Calculated properties

SiH adsorbed on Rh(111) by rev-vdW-DF2 → shortest bond from adsorbate Si to surface Rh 2.30 Å, Si-H bond length within the adsorbate 1.50 Å